First-principles data

CoCrNbV [I4/mmm] / r2SCAN (remark: doubtful) / volume 14 Å³ per atom
Hf2Zr7 [P-62m] / PET-OMat-S (machine-learned potential) (remark: without LO-TO splitting) / highest zone-center phonon frequency 154 cm⁻¹
AgPd₄Sr [F-43m], V_Pd⁰, 24-site supercell, all Δμ = 0 relative to the elemental phases / SCAN (remark: doubtful: it includes the strain energy of another functional's geometry) / formation energy 1.5 eV
ordered KIn₀.₇₅Ga₀.₂₅S₂ [P1] / r2SCAN / mean distance from Ga to its 4 nearest neighbours 2.297 Å
AuCuSi₂Y₂ [P-6m2] / SOGGA (remark: doubtful: it includes the strain energy of another functional's geometry) / formation energy -0.8 eV per atom
Mn₂SiTa [Fm-3m], (110) face, t_film = 8.2 Å / PBEsol / mean distance to the nearest neighbour 2.486 Å / distance between the film's outermost nuclei 6.323 Å / shortest distance between two atoms 2.468 Å
AgBa₂O₆Sb [I4/m] / HSE06 / lattice constant a 5.585 Å / lattice constant c 9.305 Å
YPdGe2 [Cmcm] / PBEsol / formation energy -0.8 eV per atom
LiCrSe2, (11-20) film, about 7 Å thick ({110} on the underlying cubic axes), with Cu for the outermost Li / HSE06 / largest spin moment on one atom 3.187 μB
wurtz-stannite CdCu₂S₄Si, Sn_Cu, 1 of 8 replaced / HSE06 (remark: doubtful: the cells may be in different spin or electronic states, so their differences needn't come from the stated change) / calculated widest gap near the Fermi level 1.681 eV / calculated gap between filled and empty levels 0.000 eV [expt.: undoped CdCu2S4Si (orthorhombic, Pmn21): band gap 2.45 eV]
Co₂Ni₂Pd₂Si₃ [Amm2] / SevenNet-0 (machine-learned potential) / formation energy -0.6 eV per atom
CoPt3Ni3, (010) film, about 7 Å thick (on the ordered crystal's own axes), with Ru for the outermost Pt / HSEsol / net magnetic moment 1.0 μB per atom